Computed values

Crystal; Functional; Remark; Result
CH₃CHOH(ads) → CH₂CHOH(ads) + H(ads) on the Ru(0001) surface; harmonic transition-state theory on r²SCAN+rVV10//rev-vdW-DF2; the same calculation in rev-vdW-DF2 missed its lab check on barriers; "200 °C forward rate constant, log10(k/s⁻¹) 10.0; 300 °C forward rate constant, log10(k/s⁻¹) 10.6; 400 °C forward rate constant, log10(k/s⁻¹) 11.0; log10(k_rev/s⁻¹) at 300 °C, per site at unit coverages 5.2"
surface step MoCl* + H* → Mo* + HCl* on a Mo(111) surface; harmonic transition-state theory on rev-vdW-DF2; "this method missed its lab check on barriers; freeing the products takes more than this barrier; the saddle is mainly another motion than the bond's breaking; a reactant or product has no intact minimum"; "log10(k_f/s⁻¹) at 200 °C, per site at unit coverages -13.3; log10(k_f/s⁻¹) at 300 °C, per site at unit coverages -8.5; log10(k_f/s⁻¹) at 400 °C, per site at unit coverages -5.1"